{"formula": "Be4ON2", "sg": "R3m", "xc": "r2SCAN+rVV10", "shear modulus [GPa]": 180, "elastic modulus (E) [GPa]": 425}
{"formula": "KMnW2O8", "sg": "P-1", "xc": "r2SCAN meta-GGA", "shear modulus [GPa]": 37, "elastic modulus (E) [GPa]": 97}
{"formula": "antifluorite dipotassium sulfide", "xc": "r2SCAN+rVV10", "shear modulus [GPa]": 10, "elastic modulus (E) [GPa]": 25}
{"formula": "ZnGa3ON3", "sg": "P1", "xc": "r2SCAN+rVV10", "shear modulus [GPa]": 91, "elastic modulus (E) [GPa]": 234}
{"formula": "Ni3Pt8Cu", "sg": "P-3m1", "xc": "r2SCAN meta-GGA", "shear modulus [GPa]": 89, "elastic modulus (E) [GPa]": 238}
{"formula": "LiAgAu2Ti2O6", "sg": "Ama2", "xc": "r2SCAN meta-GGA", "shear modulus [GPa]": 47, "elastic modulus (E) [GPa]": 127}
{"formula": "HfTi2O6", "sg": "C2/m", "xc": "r2SCAN meta-GGA", "shear modulus [GPa]": 47, "elastic modulus (E) [GPa]": 123}
{"formula": "Ba3CuV4(PO4)8", "sg": "P1", "xc": "r2SCAN+U", "shear modulus [GPa]": 40, "elastic modulus (E) [GPa]": 99}
{"formula": "Mg4Zn2As2Te3", "sg": "R-3m", "xc": "r2SCAN+rVV10", "shear modulus [GPa]": 32, "elastic modulus (E) [GPa]": 80}
{"formula": "Sc3Hf2TiC4", "sg": "C2/m", "xc": "r2SCAN meta-GGA", "shear modulus [GPa]": 83, "elastic modulus (E) [GPa]": 204}
{"formula": "PtInPb", "sg": "F-43m", "xc": "r2SCAN meta-GGA", "shear modulus [GPa]": 28, "elastic modulus (E) [GPa]": 76}
{"formula": "FeCo2Ga4", "sg": "I4/mmm", "xc": "r2SCAN meta-GGA", "shear modulus [GPa]": 80, "elastic modulus (E) [GPa]": 199}
{"formula": "PdBi2", "sg": "Fm-3m", "xc": "r2SCAN meta-GGA", "shear modulus [GPa]": 22, "elastic modulus (E) [GPa]": 60}
{"formula": "ZrTc4Ge2", "sg": "R-3m", "xc": "r2SCAN meta-GGA", "shear modulus [GPa]": 34, "elastic modulus (E) [GPa]": 95}
{"formula": "hafnium diantimonide (HfSb2)", "sg": "Cmcm", "xc": "r2SCAN+rVV10", "shear modulus [GPa]": 34, "elastic modulus (E) [GPa]": 87}
{"formula": "PtRhSbTe3", "sg": "P21", "xc": "r2SCAN+rVV10", "shear modulus [GPa]": 51, "elastic modulus (E) [GPa]": 131}